[PBEsol] Sr₆SnGeO₂ (No. 51), superlattice with a 2 + 2 repeat: calculated band gap = 0.0 eV
[RPBE+D3] InGaSSe, sheet: calculated band gap = 1.9 eV
[HSE06] VPO₃, sheet (remark: doubtful: a missing or small moment may come from starting with too little spin, or none): calculated band gap = 0.7 eV
[GW (G0W0 from PBE)] TiSnO₄ (No. 65), superlattice with a 1 + 1 repeat: calculated band gap = 3.0 eV
[LDA] BaSrPt₂As₂ (No. 164), superlattice with a 1 + 1 repeat: calculated band gap = 0.0 eV
[mBJ] gallium(III) arsenide (No. 166): calculated band gap = 0.8 eV [expt.: GaAs (sphalerite, F-43m): band gap = 1.43 eV (at Γ)]
[HSE06@PBE] In₃GaTe₂SeS (No. 156), superlattice with a 1 + 1 repeat (remark: doubtful: a single step from semilocal orbitals may not be sound here): calculated band gap = 0.5 eV
[SCAN] boron antimonide, sheet, parallel-stacked bilayer, Sb on top of B: calculated band gap = 0.3 eV
[HSE06] Cd2AsBr, sheet, two layers, turned 180°, Cd over Cd: calculated band gap = 0.3 eV
[HSE06] NaBiTeSe (No. 156), superlattice with a 3 + 3 repeat: calculated band gap = 1.0 eV
[PBE0] InAl₃P₄ (No. 38): calculated band gap = 2.8 eV
[PBEsol+D3(BJ)] cubic cesium lead tribromide: calculated band gap = 1.6 eV